HISS run on rock-salt magnesium oxide, Os at the Mg position (Os_Mg), net magnetization 2 μB (q = +2), 1 μB (q = +1) (remark: the carrier changes its orbital on the way; such barriers missed their lab check, and real ones can be far lower) finished: E_b (Marcus), electron capture, q = +2 = 2.48 eV, Marcus barrier for valence-band hole capture by the +1 charge state = 0.65 eV
rev-vdW-DF2 run on SiFN(CH3)2* → N(CH3)2* + SiF* on the Ni/Si-terminated NiSi(010) surface (b < a < c) finished: length of the breaking N-Si bond in the transition state = 2.66 Å, rigid-slab imaginary frequency at the first-order saddle point, given as a positive number = 140 cm⁻¹, net atomic Bader charges summed over the adsorbate in the transition state = -0.48 e, ΔE_ZPE‡ for the forward reaction = -0.05 eV
r²SCAN run on amorphous indium gallium oxide with an atomic In:Ga ratio of 1:1, In atom (bonded to 6 O; 3.90 Å from the defect) at an O vacancy (charge +2; the missing O was bonded to 2 In and 1 Ga; nearest metals In at 2.3 Å, In at 2.4 Å, Ga at 3.3 Å, In at 3.4 Å and In at 3.6 Å) (remark: such values missed their lab check, which had only other elements; a learned potential made the glass) finished: ¹¹⁵In NMR quadrupolar coupling parameter C_Q = -129 MHz, EFG asymmetry parameter η = 0.73
DD-r2SCAN run on rhombohedral lanthanum aluminate, Ni at the Al position (Ni_Al), global-minimum configuration found for each charge state (remark: rough, as the host's stress is far from linear; the supercell may bias an open shell's anisotropy; not checked against measurements) finished: P_min (q = 0), lowest principal value of the elastic dipole tensor P_ij (P > 0 for expansion) = 0.6 eV, intermediate eigenvalue of the elastic dipole tensor in charge state 0 (positive for lattice expansion) = 2.3 eV, largest eigenvalue of the defect force-dipole tensor at charge 0 (positive when the defect expands the lattice) = 5.5 eV
RPBE on r2SCAN geometries run on vanadium nitride (P-6m2, hexagonal), interstitial Mn (Mn_i) (remark: not checked against measurements) finished: solution energy of Mn relative to bulk Mn = 7.43 eV
PBEsol on r2SCAN geometries run on isolated Ir atom dissolved in bond-switching-generated amorphous SiO2 of standard density, q = +1, midgap Fermi level, mean over the most stable site in each supercell (remark: not checked against measurements; the glass is a bond-switching model) finished: solution energy relative to bulk Ir = 5.82 eV, E_sol (ref. free Ir atom) = -2.56 eV
transition-state theory on PBEsol with r2SCAN+rVV10's prefactor run on a single Cu adatom at an A step (with a square microfacet) of Au(111) (remark: the same calculation in r2SCAN+rVV10 missed its lab check on barriers; the prefactor is assumed, and may be tenfold off) finished: k_ex,down per path (T = 25 °C) = 5.9e+08 s⁻¹, k_ex,down per path (T = 100 °C) = 3.1e+09 s⁻¹, k_ex,down per path (T = 250 °C) = 2.1e+10 s⁻¹, k_ex,down per path (T = 400 °C) = 6e+10 s⁻¹
PBE0-D3(BJ)/SMD//B3LYP-D4 run on HCl attack on the Hf-O bond of the cluster Hf(OH)3-OAl(OH)2(H2O) representing doped or mixed HfO2, aqueous phase, extra explicit H2O: 3, etchant: 1 M and pre-associated, path: alternative to the lowest found, first step: metal binds the incoming group (remark: this method missed its lab check; the metal has fewer neighbors than in many solids, so may react far more easily than its film; the metal may hold too few waters; ωB97M-V's barriers on metals are below measured ones; forms with a further bridge, which can be much lower, were left out) finished: ΔG‡(25 °C, largest rise from reactants or any earlier minimum) = 58.1 kJ/mol